Relaxed structures from a DFT study of one impact of a neutral 25 eV Kr atom on fluorinated monoclinic HfO2(-111), with 18.3 F per nm²; incident along the normal, aimed at a point 0.1 Å from the highest Hf atom, on a line that passes 0.54 Å from F 1.8 Å above the top and 0.10 Å from Hf at the top

They can include metastable forms, forms that only their symmetry keeps from distorting, and reference structures, such as a clean host or a free molecule. Many lattices were held, and may come from another functional. Learned potentials proposed many of the starting structures, and made any amorphous part.

A slab after an impact (48 F, 36 Hf and 48 O atoms), relaxed in r2SCAN with the first 45 atoms held:
132
Lattice="11.8704 0 0 -4.9449 11.0328 0 0 0 24.8" pbc="T T F"
F 9.338 1.95 2.002
F 3.736 5.632 2
F -1.868 9.308 2
F 6.496 1.331 2.55
F 0.893 5.012 2.549
F 7.156 8.689 2.55
F 2.478 2.905 2.79
F 8.741 6.584 2.793
F 3.136 10.257 2.793
F -0.059 2.375 2.91
F 6.208 6.051 2.912
F 0.603 9.726 2.913
F 7.902 3.656 3.112
F 2.297 7.333 3.113
F -3.308 11.009 3.113
F 10.588 0.273 3.436
F 4.982 3.952 3.436
F -0.624 7.63 3.437
O 4.238 0.622 3.831
Hf 9.644 2.478 3.787
O -1.368 4.301 3.831
Hf 4.039 6.155 3.787
O 4.898 7.978 3.832
Hf -1.566 9.832 3.787
Hf 6.326 0.195 4.047
Hf 0.721 3.875 4.045
Hf 6.986 7.552 4.046
Hf 3.796 2.488 4.232
Hf -1.809 6.166 4.234
Hf 4.457 9.844 4.234
F 8.348 0.873 4.5
F 2.743 4.551 4.499
F -2.862 8.229 4.502
Hf 0.484 0.349 4.714
Hf 6.749 4.027 4.713
Hf 1.144 7.705 4.713
F 1.806 2.053 4.871
O 5.873 2.157 4.941
F 8.072 5.729 4.874
O 0.267 5.835 4.941
F 2.467 9.407 4.875
O 6.533 9.512 4.942
O -0.677 2.062 5.205
O 5.588 5.74 5.205
O -0.017 9.419 5.206
O 8.455 3.183 5.406
O 2.901 6.905 5.448
O -2.708 10.577 5.473
O 3.796 2.909 6.172
O -1.768 6.643 6.193
O 4.481 10.29 6.192
O 6.584 0.157 6.467
O 1.028 3.872 6.454
O 7.305 7.594 6.541
O 0.239 0.268 6.821
O 6.46 3.961 6.801
O 0.898 7.627 6.839
O -1.474 4.092 6.949
Hf 5.509 1.961 7.073
Hf -0.119 5.61 7.129
Hf 6.162 9.368 7.152
O 4.204 0.416 7.303
Hf -0.337 2.321 7.255
Hf 6.005 6.024 7.311
O 4.892 7.801 7.275
Hf 0.398 9.664 7.33
Hf 8.486 3.491 7.426
O 9.625 1.713 7.487
O 4.058 5.365 7.526
Hf 2.948 7.167 7.491
Hf -2.656 10.806 7.519
O -1.557 9.041 7.597
Hf 8.354 0.163 7.747
Hf 2.752 3.825 7.7
Hf -2.813 7.443 7.779
O 8.029 5.529 8.006
O 1.7 1.89 8.076
O 2.497 9.239 8.059
O 7.248 1.918 8.162
O 1.699 5.627 8.329
O -3.931 9.285 8.446
O 4.408 2.83 8.64
O -1.121 6.442 8.707
O 5.147 10.282 8.7
F -0.057 3.857 8.852
O 6.087 6.332 9.372
O 0.524 9.995 9.379
O -0.546 1.678 9.509
O 9.025 3.768 9.466
O 3.312 7.333 9.581
O 2.643 0.065 9.676
O 2.411 3.65 9.902
F 6.417 3.709 9.905
O 8.03 0.163 10.032
O -3.157 7.207 9.973
Hf 1.523 1.722 10.087
Hf 2.249 9.136 10.139
Hf 7.741 5.387 10.15
F 0.861 7.424 10.213
F 5.566 1.288 10.41
Hf -1.255 3.362 10.541
Hf 10.129 0.063 10.604
Hf 4.441 3.319 10.566
Hf 2.176 5.687 10.619
F 6.388 8.686 10.616
O -1.416 8.856 10.733
Hf -3.439 9.21 10.743
F 0.081 5.113 10.791
Hf -1.139 6.926 10.751
F -4.527 11.007 10.837
O 4.187 5.24 10.912
Hf 4.97 7.161 11.078
F 4.128 9.218 11.05
Hf -0.638 10.688 11.11
Hf 7.438 1.938 11.247
O 9.508 1.89 11.317
F 3.24 1.84 11.408
F -2.211 5.259 11.406
F 0.444 2.65 11.62
F 6.695 6.055 11.737
F 7.9 3.821 11.794
F 2.768 7.312 11.826
F 1.139 9.62 11.754
F 5.663 2.902 12.138
F -2.503 10.535 12.095
F 2.009 4.853 12.33
F -3.578 8.207 12.355
F 5.523 10.66 12.424
F -0.441 6.986 12.532
F 4.754 0.342 12.817
F 7.441 0.908 12.785
F 5.115 7.52 12.923
